Calculated properties

* single Rh adatom at a B-type step on Rh(111) with 50% Mn in the edge row, at every other site: transition-state theory on r2SCAN+rVV10 with PBEsol's prefactor (remark: this method missed its lab check on barriers; the adatom is metastable, as it's lower once it enters or rearranges the surface; the added element's arrangement is assumed; the prefactor is assumed, and may be tenfold off; only a scale, as the barrier is under 3 kT) step-down rate per path via exchange with a step-edge atom at 25 °C 4.7e+11 s⁻¹, step-down rate per path via exchange with a step-edge atom at 100 °C 6.5e+11 s⁻¹, step-down rate per path via exchange with a step-edge atom at 250 °C 9.2e+11 s⁻¹, step-down rate per path via exchange with a step-edge atom at 400 °C 1.1e+12 s⁻¹
* a single Ru adatom at a close-packed step of Cu(100): transition-state theory on r2SCAN+rVV10 (remark: this method missed its lab check on barriers; the adatom is metastable, as it's lower once it enters or rearranges the surface; the prefactor is assumed, and may be tenfold off) step-down rate per path via exchange with a step-edge atom at 25 °C 47000 s⁻¹, step-down rate per path via exchange with a step-edge atom at 100 °C 1.8e+06 s⁻¹, step-down rate per path via exchange with a step-edge atom at 250 °C 1.2e+08 s⁻¹, step-down rate per path via exchange with a step-edge atom at 400 °C 1.2e+09 s⁻¹
* lone iridium adatom at an A step on Ir(111) whose edge has silver in every second site: transition-state theory on r2SCAN+rVV10 (remark: this method missed its lab check on barriers; the adatom is metastable, as it's lower once it enters or rearranges the surface; the added element's arrangement is assumed; the prefactor is assumed, and may be tenfold off) step-down rate per path via exchange with a step-edge atom at 25 °C 42000 s⁻¹, step-down rate per path via exchange with a step-edge atom at 100 °C 1.6e+06 s⁻¹, step-down rate per path via exchange with a step-edge atom at 250 °C 1e+08 s⁻¹, step-down rate per path via exchange with a step-edge atom at 400 °C 1e+09 s⁻¹